Calculated properties

compound & symmetry & system & theory & unit-cell parameter a [Å] & average of the 12 shortest interatomic distances from the doping site [Å] & volume change per atom [%] \\
\hline
La6Al2NO & Fm-3m & Al-site Ga, 1 out of 8 & r²SCAN & 10.13 & 3.575 & -0.211 \\